Calculated properties

compound  symmetry  system  theory  remark  result
tetragonal (P42/nmc) ZrO2 with Sr on 6.25% of the cation sites and W on 6.25% of the cation sites  -  stress-free, one quasi-random Zr28Sr2W2O64 cell  LDA  the same calculation in r2SCAN+rVV10 missed its lab check  energy above the polar orthorhombic phase (Pca2_1) -23.7 meV per formula unit
bare zinc-blende ZnS(110)  -  O atom (bonded to S and Zn of the surface; O-surface S 1.51 Å, O-surface Zn 1.96 Å; one of 2 alike) of reacted O3 (split into 3 × O (on S and Zn)), coverage 0.82 per nm²  r2SCAN ΔSCF on r2SCAN+rVV10 geometries  not checked against measurements; other products may be lower  O 1s core-electron binding energy shift (ΔCEBE) relative to O bound to O in an isolated O3 molecule -5.18 eV; O 1s BE shift due to initial-state effects (reference: O attached to one O in an isolated O3 molecule) -2.86 eV; O 1s final-state shift with respect to O bound to O in gas-phase O3 -2.32 eV
hydrogen-passivated silicon (110) surface outside the reaction site  -  reaction Br* + H* → HBr(g) (recombinative desorption) at two top atoms that face each other across a trough (Si-Br and Si-H), 1.25 nm² cell  RPBE//r2SCAN+rVV10  r2SCAN+rVV10 missed its lab check on barriers; no saddle was found  barrier height 2.62 eV
La2Hf2O7 glass  -  over 5 cells of 110 atoms  PBE0-D3(BJ) on r2SCAN+rVV10 geometries  a learned potential made the glass  calculated median Γ-point band gap including tail states 5.96 eV
α-cristobalite SiO2(101) with 4.9 single silanols per nm²  -  band of the bend of OH bonded to Si (mixed with the antisymmetric Si-O stretch of O bonded to two Si; the higher in wavenumber of 2 such; one mode per cell) at the reacting site after the step O-SiMe3* + SiH(NMe2)3 → O-SiH(NMe2)2* + SiMe3(NMe2) (earlier: SiMe3(NMe2) binds at O-H and loses NMe2 as HNMe2), 1.6 nm² cell  r2SCAN+rVV10  the product may have lower forms  relative weight of the specified vibration in the band 39 %
wurtzite GaN  P63mc  Mn on Ga's site, neutral, 4 unpaired electrons  PBEsol (partly with r2SCAN force constants) + T-matrix  not checked against measurements; leaves out scattering by the defect's spin or reorientation; from a small supercell, whose images affect the defect strongly; sensitive to a small gap between the defect's levels  lowest resonant phonon-scattering frequency, sharp or broad, from the scattering phase shifts 3.7 THz
Co diffusion along the coincidence interface of Cu(111) with Al-terminated α-Al2O3(0001)  -  matched at 13:4 surface cells, rotated by 13.9°, Al2O3 strained by -4.2% and -4.2%  RPBE  the same calculation in r2SCAN missed its lab check; an idealized interface; the cell's two interfaces act on each other across the thin layer  energy of substitutional Co above the most favourable Co configuration there 0.00 eV; energy penalty for Co as an interstitial or interstitialcy relative to its most stable state there 0.54 eV
InP  F-43m  perfect screw dislocation, Burgers vector 1/2⟨110⟩, line along ⟨110⟩, core structure: shuffle set, in the middle of a six-membered ring, dipole array with cores 20 Å apart  r2SCAN  this method missed its lab check; the lowest core is split in two, so its energy depends on the cell  E_core − E_core(lowest structure in r2SCAN) 0.021 eV/Å
a-InGaZnO (In:Ga:Zn = 3:2:1)  -  Zn atom (bonded to 4 O; 2.57 Å from the defect) at an O vacancy (charge +2; the missing O was bonded to 1 In, 1 Ga and 1 Zn; nearest metals Ga at 2.2 Å, In at 2.5 Å, Zn at 2.6 Å, In at 3.1 Å and Ga at 3.5 Å)  LAK on r2SCAN geometries  such values missed their lab check; a learned potential made the glass; the sign means little, as η is near 1  nuclear quadrupole coupling constant C_Q of ⁶⁷Zn 23.8 MHz
a free-standing (111) film of 6 cation layers cut from monoclinic (P21/c) Hf0.5Zr0.5O2  -  Hf and Zr in alternate planes, bare, doped with 2 N for O and 1 O vacancy per 49 Å² cell, dopants in the middle layers  PBEsol on r2SCAN+rVV10 geometries  not checked against measurements  nitrogen incorporation energy with uptake of NH3 and release of H2O 2.949 eV per N; vacuum-level step change abs(ΔE_vac(doped) − ΔE_vac(undoped)) 0.00 eV
scandium trialuminide  Pm-3m  random substitution of aluminum by rhenium, 12.0 per 100 lattice sites, or 16% of the Al sites  r2SCAN on PBEsol geometries  -  approximate relative contribution of scandium to the PDOS at EF 40 %; approximate relative contribution of aluminum to the PDOS at EF 16 %; approximate relative contribution of rhenium to the PDOS at EF 44 %
atomic H adsorbed on Al/Ni-terminated NiAl(110) precovered with 4.9 Al(CH3) per nm²  -  1.64 nm² cell  r2SCAN+rVV10//rev-vdW-DF2  the same calculation in rev-vdW-DF2 missed its lab check on clean surfaces  formation energy referenced to gas-phase H2 -0.32 eV